First-principles data

| crystal | system | theory | remark | Zn 1s binding energy shift without final-state effects, relative to the Zn average in the defect-free film [eV] | Zn 1s binding energy shift in the initial-state approximation, relative to the same atom without the defect [eV] |
|---|---|---|---|---|---|
| amorphous InGaZnO4 | Zn atom (bonded to 5 O; 3.39 Å from the defect) at an O vacancy (charge +2; the missing O was bonded to 2 In, 1 Ga and 1 Zn; nearest metals Ga at 2.2 Å, Zn at 2.4 Å, In at 2.4 Å, In at 3.0 Å and Zn at 3.4 Å) | r2SCAN | not checked against measurements; a learned potential made the glass; without the cell's charged background, about 0.2 eV higher per unit of positive charge; with the core hole its sign may differ | -0.29 | 0.13 |
| amorphous 2:1:2 indium-gallium-zinc oxide | Zn atom (bonded to 4 O; to 5 O without the defect; 3.23 Å from the defect) at an O vacancy holding one H (charge +1; as H on metal; the missing O was bonded to 1 In and 2 Ga; nearest metals Ga at 2.1 Å, Ga at 2.4 Å, In at 2.7 Å, Zn at 3.2 Å and Zn at 3.2 Å) | r2SCAN | not checked against measurements; a learned potential made the glass; without the cell's charged background, about 0.2 eV higher per unit of positive charge; with the core hole its sign may differ | 0.07 | -0.07 |